Simulation summary

- a-Si3N4 surface bearing 4.3 NH2 groups and 4.3 NH groups per nm², Hf(NO3)4 adsorbed on a full inhibitor layer of acetic acid (bound by AcOH + NH2* → C2H3O2* + NH3; 4.3 per nm²), supercell area 1.16 nm², p_gas = 10 Pa: transition-state theory on HSE06-D3(BJ)//r²SCAN+rVV10 (remark: not checked against measurements; one patch of a glass that a learned potential made; the slab has a lower form; with estimated vibrations) log10 of the equilibrium fractional coverage by the intact molecule, ignoring reactions (250 °C) -6.0
- methyl-terminated OSG (SiCOH) with Me/Si ≈ 0.33 (Si30C10O55H30 cell), reaction Si-O + NH3 → Si-NH2 + H-O of one molecule with one Si-O bond, single 1.63 Å bond picked for low TS energy, attacked Si 4-fold coordinated by O, leaving O 2-fold coordinated by Si, bond angle at that O 126°: transition-state theory on r²SCAN+rVV10 (remark: not checked against measurements; the glass is a bond-switching model; may be several orders of magnitude too high; no tunnelling or back reaction) log10 of the rate constant in s⁻¹ (once the molecule is beside the bond, 25 °C) -5.8, log10 of the rate per bond in s⁻¹ (in equilibrium with the gas at 1 bar, 25 °C) -5.8
- Si-terminated NbSi2(10-12) with an adsorbed H atom: rev-vdW-DF2 (remark: this method missed its lab check) formation energy (against H2(g)) -0.45 eV
- amorphous SiO2 surface at a coverage of 4.1 OH per nm², C atom (in a molecule with no bond to the surface; bonded to 2 H, N and C; one of 3 alike) of intact adsorbed NEt3, adsorbate coverage of 0.69 per nm²: r²SCAN ΔSCF on r²SCAN+rVV10 geometries (remark: its lab check passed, but had no case like this; one small patch, and a learned potential made the glass; the surface is metastable, as it has a lower form; at best metastable, as a reacted form is lower) core-level C 1s binding energy (from the vacuum level of the adsorbate-free surface, calibrated to one measured line) 291.28 eV
- monoclinic HfO2 (P21/c), interstitial H next to interstitial H, net spin 0 μB at charge 0 and 1 μB at charge -1: r2SCAN (remark: one charge is never the lowest (negative U); one vibration describes it poorly; one charge would lose its carrier to a band; from an extrapolated curve; such barriers missed their lab check, and real ones can be far lower) Marcus capture barrier (electron capture at charge 0) 0.37 eV
- Cr + Mn system (two neutral atoms in free space), lowest-energy electronic state found: scalar-relativistic r²SCAN highest occupied orbital energy (0.2 Å apart) -5.08 eV, highest occupied orbital energy (0.25 Å apart) -5.18 eV, highest occupied orbital energy (0.3 Å apart) -5.79 eV, highest occupied orbital energy (0.35 Å apart) -6.53 eV, highest occupied orbital energy (0.4 Å apart) -5.61 eV, highest occupied orbital energy (0.45 Å apart) -4.24 eV
- aqueous cleavage of the Si-Si bond of SiF-Si under the dimer of a nine-atom cage cut from Si(100) and capped with H (a cluster model of silicon) by water, adduct-free direct route in pure H₂O, 3 explicit waters in addition to the reactants: PBE0-D3(BJ)/SMD//B3LYP-D4 (remark: this method missed its lab check; a structure keeps a stray imaginary mode; the vibrations don't confirm a saddle) Gibbs energy of the first transition state relative to the separated reactants (Si-O forms, Si-Si breaks and 2 H transfers, 25 °C) 98.4 kJ/mol
- gaseous LaCl3(PMe3): PBE0-D3(BJ) dipole moment 2.59 D, HOMO energy -7.76 eV, theoretical HOMO-LUMO gap 6.57 eV, zero-point energy 306.6 kJ/mol, standard entropy at 298 K 511 J/(mol K), harmonic wavenumber of the strongest infrared band 304 cm-1